First-principles data

HSE06 predicts that AuAlO2 (#88) has a computed bandgap of 1.28 eV.

r2SCAN gives InSiI5 (#11) a heat of formation of -0.48 eV atom⁻¹.